Computed values

[r2SCAN] Pd3GeSe in Pmc21, #26: unscreened plasma energy of free electrons = 2.68 eV, least unscreened plasma energy over polarisations = 2.13 eV, lowest plasmon = 13.86 eV, plasmonic quality −ε1/ε2 at 633 nm = 0.04, sunlight absorbed by an opaque piece = 43 %, daylight through a 10 nm film = 27 %
[r2SCAN] V2O5 in Pbam, #55: shear modulus = 27.0 GPa, Young's modulus = 64.9 GPa, Poisson ratio = 0.20, density = 3.16 g/cm³, hydrostatic bulk modulus = 26.8 GPa, universal anisotropy index = 6.0; vs experiment: V2O5 (Pmmn): density = 3.357 g/cm³, bulk modulus = 50 GPa
[r2SCAN] Sr3Al2VO9 in P-3m1: elastic constant (C11) = 338 GPa, elastic constant (C12) = 110 GPa, elastic constant (C13) = 94.6 GPa, elastic constant (C33) = 359 GPa, elastic constant (C44) = 104 GPa, elastic constant (C14) = 21.9 GPa
[r2SCAN] La3Rh4Si2 in C2/m, #12: nearest neighbours (Rh–Si) = 2.35 Å, nearest neighbours (La–Rh) = 2.98 Å